Within r2SCAN, a pair made of B-site Si and N-site O in h-boron nitride (at the measured lattice, charge 0, atom: B with 2 N at 1.42 to 1.44 Å and 1 O at 1.44 Å, 1.4 Å from the defect) is found to have a B Bader charge q (ground state) of 2.26 e and a shift in the QTAIM atomic charge of B from its value in the defect-free crystal of 0.04 e.